the aqueous cleavage of the Si-N bond of Si(OSi(OH)3)(OH)2-NHSiH3 (a cluster model of nitride with silica on it) by F⁻ (with 3 extra explicit water molecules and 1 M etchant, via an associative route) was studied in LC-ωPBE-D3(BJ)/SMD//B3LYP-D4 (remark: this method missed its lab check; ωB97M-V's Si-N barriers are far below those from measured etch rates), where its Gibbs free energy barrier at 25 °C (largest rise from the reactants or any preceding minimum) equals 60.6 kJ mol⁻¹ and its decadic logarithm of the Eyring–Polanyi rate per bond in s⁻¹ at 25 °C with etchant at 1 mol dm⁻³ equals 2.2.
Within ωB97M-V/C-PCM//B3LYP-D4, aqueous-phase scission of the germanium–silicon bond in Ge(OH)₂F-SiH₃ (a molecular model for SiGe) by HF (with 3 extra explicit water molecules and 1 M etchant, via an associative route) (remark: this method missed its lab check; ωB97M-V's barriers for Ge and SiGe are far above those from measured etch rates) is found to have a Gibbs free energy barrier at 25 °C (largest rise from the reactants or any preceding minimum) of 193.1 kJ mol⁻¹ and a decadic logarithm of the Eyring–Polanyi rate per bond in s⁻¹ at 25 °C with etchant at 1 mol dm⁻³ of -21.0.
Within ωB97M-V/SMD//B3LYP-D4, hydrolysis of the In–N bond in the InN cluster model In(OH)₂(H₂O)-NHIn(OH)₂(H₂O) by H2O in aqueous solution (hydrolyzed in pure water, 3 more waters included explicitly) (remark: this method missed its lab check; the metal has fewer neighbors than in many solids, so may react far more easily than its film; the metal may hold too few waters; ωB97M-V's barriers on metals are below measured ones; forms with a further bridge, which can be much lower, were left out) is found to have a Gibbs free energy barrier at 25 °C (largest rise from the reactants or any preceding minimum) of 58.5 kJ mol⁻¹ and a per-bond log10 TST rate (rate in s⁻¹) in water alone at T = 25 °C of 2.6.
the aqueous cleavage of the Si-Si bond of SiH(SiH3)2-SiH3 (a cluster model of silicon) by F⁻ (3 further explicit waters, etchant at 1 mol/L, an alternative to the lowest path found, direct path with no adduct) was studied in PBE0-D3(BJ)/SMD//B3LYP-D4 (remark: this method missed its lab check), where its Gibbs free energy barrier at 25 °C (largest rise from the reactants or any preceding minimum) equals 128.6 kJ mol⁻¹.
the aqueous cleavage of the Si-O bond of Si(OSiH3)2(OH)-OSiH3 (a cluster model of SiO2) by H3PO4 with H3O⁺ (3 further explicit waters, etchant at 1 mol/L, its parts already together, an alternative to the lowest path found, associative path) was studied in ωB97M-V/SMD//B3LYP-D4 (remark: this method missed its lab check), where its Gibbs free energy barrier at 25 °C (largest rise from the reactants or any preceding minimum) equals 71.4 kJ mol⁻¹.
Ge-H bond cleavage in Ge(SiH₃)₃-H (a cluster model of SiGe) by F⁻ in aqueous solution (3 additional explicit water molecules, 1 M etchant, direct pathway without an adduct, not the lowest path found) was studied in LC-ωPBE-D3(BJ)/SMD//B3LYP-D4 (remark: this method missed its lab check; ωB97M-V's barriers for Ge and SiGe are far above those from measured etch rates), where its Gibbs free energy barrier at 25 °C (largest rise from the reactants or any preceding minimum) equals 203.5 kJ mol⁻¹.
the aqueous cleavage of the Sn-N bond of Sn(OH)3-NHSn(OH)3 (a cluster model of the oxidised surface of a nitride of Sn) by OH⁻ (3 further explicit waters, etchant at 1 mol/L, hydrolysis) was studied in LC-ωPBE-D3(BJ)/SMD//B3LYP-D4 (remark: this method missed its lab check; the metal has fewer neighbors than in many solids, so may react far more easily than its film; the metal may hold too few waters; ωB97M-V's barriers on metals are below measured ones; forms with a further bridge, which can be much lower, were left out), where its Gibbs free energy barrier at 25 °C (largest rise from the reactants or any preceding minimum) equals 54.3 kJ mol⁻¹ and its decadic logarithm of the Eyring–Polanyi rate per bond in s⁻¹ at 25 °C with etchant at 1 mol dm⁻³ equals 3.3.
the aqueous cleavage of the Hf-O bond of Hf(OH)3-OAl(OH)2(H2O) (a cluster model of doped or mixed HfO2) by F⁻ (plus 3 explicit H2O, etchant conc. 1 M, route beginning with attachment of the incoming group to the metal) was studied in ωB97M-V/C-PCM//B3LYP-D4 (remark: this method missed its lab check; the metal has fewer neighbors than in many solids, so may react far more easily than its film; the metal may hold too few waters; ωB97M-V's barriers on metals are below measured ones; forms with a further bridge, which can be much lower, were left out), where its Gibbs free energy barrier at 25 °C (largest rise from the reactants or any preceding minimum) equals 71.6 kJ mol⁻¹ and its decadic logarithm of the Eyring–Polanyi rate per bond in s⁻¹ at 25 °C with etchant at 1 mol dm⁻³ equals 0.3.
Within PBE0-D3(BJ)/SMD//B3LYP-D4, aqueous-phase Si–C scission by HF in the Si(OH)₃-CH(SiH₃)₂ cluster model of SiC or SiCO (with 3 extra explicit water molecules and 1 M etchant, via an associative route) (remark: this method missed its lab check) is found to have a Gibbs free energy barrier at 25 °C (largest rise from the reactants or any preceding minimum) of 129.2 kJ mol⁻¹ and a decadic logarithm of the Eyring–Polanyi rate per bond in s⁻¹ at 25 °C with etchant at 1 mol dm⁻³ of -9.8.
Within ωB97M-V/C-PCM//B3LYP-D4, aqueous-phase Si–C scission by HF in the Si(OH)₃-CH₂SiH₃ cluster model of SiC or SiCO (no further explicit waters, etchant at 1 mol/L, associative path) (remark: this method missed its lab check) is found to have a Gibbs free energy barrier at 25 °C (largest rise from the reactants or any preceding minimum) of 159.4 kJ mol⁻¹ and a decadic logarithm of the Eyring–Polanyi rate per bond in s⁻¹ at 25 °C with etchant at 1 mol dm⁻³ of -15.1.
Within r²SCAN-D4/SMD//B3LYP-D4, H₃PO₄-promoted Si–O bond cleavage by water in the titanium silicate cluster Si(OH)₃-OTi(OH)₃ in aqueous solution (extra explicit waters: 3, etchant: 1 M, mechanism: associative, path: alternative to the lowest found) (remark: this method missed its lab check; the metal has fewer neighbors than in many solids, so may react far more easily than its film; the metal may hold too few waters; forms with a further bridge, which can be much lower, were left out) is found to have a Gibbs free energy barrier at 25 °C (largest rise from the reactants or any preceding minimum) of 77.7 kJ mol⁻¹.
aqueous hydrolysis of the silicon–nitrogen bond by H2O in silicon nitride modeled as the Si(NH₂)₂F-NHSiH₃ cluster (1 further explicit water, in pure water, an alternative to the lowest path found, associative path) was studied in LC-ωPBE-D3(BJ)/SMD//B3LYP-D4 (remark: this method missed its lab check; ωB97M-V's Si-N barriers are far below those from measured etch rates), where its Gibbs free energy barrier at 25 °C (largest rise from the reactants or any preceding minimum) equals 72.2 kJ mol⁻¹.
Within r²SCAN-D4/SMD//B3LYP-D4, the aqueous cleavage of the Si-Si bond of Si(OH)-Si across the dimer of a nine-atom cage cut from Si(100) and capped with H (a cluster model of silicon) by HF (with 3 extra explicit water molecules and 1 M etchant, via an associative route) (remark: this method missed its lab check) is found to have a Gibbs free energy barrier at 25 °C (largest rise from the reactants or any preceding minimum) of 59.0 kJ mol⁻¹ and a decadic logarithm of the Eyring–Polanyi rate per bond in s⁻¹ at 25 °C with etchant at 1 mol dm⁻³ of 2.5.
the oxidation of the Ge–Si bond in Ge(OSiH₃)₂(SiH₃)-SiH₃ (a cluster model of SiGe beneath its native oxide) by HO₂⁻ in aqueous solution (microsolvated by 3 additional H2O, c(etchant) = 1 mol/L, oxidation in multiple steps) was studied in PBE0-D3(BJ)/SMD//B3LYP-D4 (remark: this method missed its lab check; ωB97M-V's barriers for Ge and SiGe are far above those from measured etch rates), where its Gibbs free energy barrier at 25 °C (largest rise from the reactants or any preceding minimum) equals 28.0 kJ mol⁻¹ and its decadic logarithm of the Eyring–Polanyi rate per bond in s⁻¹ at 25 °C with etchant at 1 mol dm⁻³ equals 7.9.
the breaking of the silicon-silicon bond in Si(SiH₃)F₂-SiH₃ (a molecular model of silicon) by HF under aqueous conditions (no further explicit waters, etchant at 1 mol/L, direct path with no adduct) was studied in LC-ωPBE-D3(BJ)/SMD//B3LYP-D4 (remark: this method missed its lab check), where its Gibbs free energy barrier at 25 °C (largest rise from the reactants or any preceding minimum) equals 167.7 kJ mol⁻¹ and its decadic logarithm of the Eyring–Polanyi rate per bond in s⁻¹ at 25 °C with etchant at 1 mol dm⁻³ equals -16.6.
the aqueous cleavage of the Sn-O bond of Sn(OH)3-OSn(OH)2CH3 (a cluster model of a tin-oxo resist) by HF2⁻ (3 additional explicit water molecules, 1 M etchant, alternative to the lowest pathway found, incoming group binds to the metal first) was studied in ωB97M-V/C-PCM//B3LYP-D4 (remark: this method missed its lab check; the metal has fewer neighbors than in many solids, so may react far more easily than its film; the metal may hold too few waters; ωB97M-V's barriers on metals are below measured ones; forms with a further bridge, which can be much lower, were left out), where its Gibbs free energy barrier at 25 °C (largest rise from the reactants or any preceding minimum) equals 60.3 kJ mol⁻¹.